First-principles data

formula & space group & case & theory & result \\
\hline
K3LiIrO4 & C2/c & - & r2SCAN meta-GGA & lattice constant a 10.67 Å; lattice constant b 9.656 Å; lattice constant c 5.879 Å \\
C$_3$Ge$_4$Si$_5$ & P3m1 & Sb substitutional on Ge (site 1 of 4), sublattice concentration 1/12 & r2SCAN meta-GGA & lattice constant a 3.561 Å; lattice constant c 17.89 Å; mean distance from the doped site to its 3 nearest neighbours 2.534 Å; change in volume per atom 2.910 % \\